Calculated properties

* TaVMo2S6Se2 (space group Pm): PBEsol net magnetic moment μ 0.07 μB/atom
* trigonal MnNiSe2 (space group P-3m1): PBEsol+SOC (remark: doubtful) net magnetic moment μ 0.76 μB/atom
* Fe2Ni (space group Pnma), (100) surface, 10.0 Å film: r²SCAN net magnetic moment μ 2.17 μB/atom
* tetragonal Fe5Pt2PdNi2 (space group P4/mmm), (110) slab, film thickness 7.4 Å: r²SCAN net magnetic moment μ 1.80 μB/atom
* trigonal Ba2TiMnSe6 (space group P-3m1), (10-10) slab, film thickness 12.0 Å: r²SCAN (remark: not the ground state) net magnetic moment μ 0.29 μB/atom
* rhombohedral Ti2Cr2CN3 (space group R-3m), (11-20) slab, film thickness 7.4 Å: r²SCAN net magnetic moment μ 0.49 μB/atom
* orthorhombic neptunium triiodide (space group Cmcm), sheet, 1 ML: r²SCAN+D3(BJ) net magnetic moment μ 1.00 μB/atom
* monoclinic nickel tungstate (space group P21/c): PBEsol net magnetic moment μ 0.33 μB/atom
* Ti5FeN6 (space group C2/m), (010) surface, 13.4 Å film: HSE12s (remark: not the ground state) net magnetic moment μ 0.31 μB/atom
* monoclinic NbV2Ga2 (space group C2/m), (001) slab, film thickness 9.7 Å: HSE06 net magnetic moment μ 0.62 μB/atom
* orthorhombic MnBiS2Cl (space group Pnma), (010) slab, film thickness 7.7 Å: LDA (remark: not the ground state) net magnetic moment μ 1.00 μB/atom
* MnRuNiAl (space group F-43m), (110) surface, 4.1 Å film: HSE06 net magnetic moment μ 1.12 μB/atom
* rutile vanadium dioxide (space group P42/mnm), (101) slab, film thickness 11.9 Å: PBEsol net magnetic moment μ 0.33 μB/atom
* MnCo3Al4 (space group P4/mmm), (110) surface, 8.0 Å film: r²SCAN net magnetic moment μ 0.52 μB/atom
* orthorhombic V2Cr2GaSe8 (space group Imm2), (110) slab, film thickness 15.1 Å: PBEsol net magnetic moment μ 0.37 μB/atom
* MnFe2Ni (space group P4mm): PBEsol+SOC net magnetic moment μ 0.67 μB/atom
* hexagonal GdCd3 (space group P63/mmc), (0001) slab, film thickness 4.9 Å: r²SCAN net magnetic moment μ 2.08 μB/atom
* LaMoO4 (space group C2/c), (010) surface, 5.7 Å film: r²SCAN net magnetic moment μ 0.17 μB/atom
* RuCoNi (space group Pmm2), (010) surface, 12.5 Å film: vdW-DF-cx net magnetic moment μ 0.57 μB/atom
* orthorhombic Sc3Fe2RuSi3 (space group Amm2): PBEsol net magnetic moment μ 0.06 μB/atom
* U2N3 (space group P-3m1), (0001) surface, 11.3 Å film: PBEsol+SOC net magnetic moment μ 0.51 μB/atom
* tetragonal Co4Ni (space group I4/m): MS-PBEl net magnetic moment μ 1.59 μB/atom
* cubic K2MnH6 (space group Fm-3m), (110) slab, film thickness 11.4 Å: PBEsol net magnetic moment μ 0.33 μB/atom
* tetragonal BaFeRhP2 (space group I-4m2), (100) slab, film thickness 3.8 Å: r²SCAN (remark: doubtful) net magnetic moment μ 0.53 μB/atom
* monoclinic K2IrO4 (space group C2/m): LDA (remark: doubtful: the smearing may have much effect on the result) net magnetic moment μ 0.12 μB/atom
* rhombohedral NaGdSe2 (space group R-3m), (11-20) slab, film thickness 6.2 Å: PBEsol net magnetic moment μ 1.75 μB/atom
* tetragonal NbFe4Pt5 (space group P4/mmm), (101) slab, film thickness 10.8 Å: r²SCAN net magnetic moment μ 1.48 μB/atom
* FeBi2SnO6 (space group P21/c): HSE12s net magnetic moment μ 0.40 μB/atom
* hexagonal CrMoPt6 (space group P-6m2): vdW-DF-C09 net magnetic moment μ 0.34 μB/atom
* monoclinic copper tungstate (space group P21/c), (001) slab, film thickness 10.5 Å: N12 (remark: not the ground state) net magnetic moment μ 0.17 μB/atom
* monoclinic FeTeO3F (space group P21/c), (001) slab, film thickness 18.5 Å: r²SCAN+rVV10 (remark: not the ground state) net magnetic moment μ 0.83 μB/atom
* monoclinic NiVO4 (space group C2/m): PBEsol net magnetic moment μ 0.09 μB/atom